First-principles data

Within HSE, a (100) slab of tetragonal PtCuSrGe₂ (I4̄m2, No. 119) (8.6 Å film) is found to have a work function of 3.80 eV.